First-principles data

a free-standing (-111) film of 6 cation layers cut from monoclinic (P21/c) HfO2 (bare, doped with 1 Mg for Hf and 1 O vacancy per 44 Å² cell, dopants in the outermost cation layer) was studied in LDA on r2SCAN+rVV10 geometries (remark: the same calculation in r2SCAN+rVV10 missed its lab check), where its segregation energy from the film's middle (negative if favorable) equals -1.871 eV per Mg.